Within GGA-PBEsol, cubic LaFeO$_3$ in Pm-3m, no. 221 is found to have a density of 7.303 g/cc, an average distance from each atom to its closest neighbor of 2.061 Å, a unit-cell edge length a of 3.808 Å and an avg. distance from Fe to its 6 NNs of 1.904 Å. In the lab, LaFeO3 (perovskite, Pnma) shows a density of 6.631 g/cm³ (from unit-cell volume).
Within r²SCAN, tetragonal TaNbMn$_2$Ni$_4$ in P4/mmm, no. 123 ((1+1) SL) is found to have a density of 10.09 g/cc, an average distance from each atom to its closest neighbor of 2.606 Å, a unit-cell edge length a of 3.685 Å, a lattice parameter c of 7.497 Å, an avg. distance from Ta to its 12 NNs of 2.615 Å and an avg. distance from Nb to its 12 NNs of 2.627 Å.
Within LDA, orthorhombic MnFeCo$_6$Ga$_4$ in Cmmm, no. 65 ((1+1) SL) is found to have a density of states within about 0.4 eV of the Fermi energy of 0.727 states/eV per atom, a spin polarisation in the vicinity of the Fermi level of 6.00 % and a highest spin magnetic moment among all atomic sites of 2.815 μ_B.
Within HISS, hexagonal YAgSi in P6$_3$/mmc, no. 194 is found to have a density of states within about 0.4 eV of the Fermi energy of 0.242 states/eV per atom.
Within Hartree-Fock, monoclinic LaGaTeSe in Pm, no. 6 ((2+2) SL) is found to have an E$_{onset}$ (α = 10 μm⁻¹) of 6.806 eV, an optical reflectance for 589 nm light of 18.14 %, an optical constant n at 589 nm of 2.483, a 589 nm extinction coefficient of 0.000, an optical constant n at 193 nm of 3.502 and a 193 nm extinction coefficient of 0.000.
rhombohedral PtAuAg$_2$ in R3m, no. 160 was studied in r²SCAN, where its average volume per atom equals 16.7 Å³ per atom.
Within HSE, trigonal SrCaAg$_2$As$_2$ in P-3m1, no. 164 is found to have an average volume per atom of 23.8 Å³ per atom.
Within GGA-PBEsol, tetragonal MnRhZn$_2$ in P4/mmm, no. 123 is found to have a magnetic moment per atom of 0.99 Bohr magnetons per atom.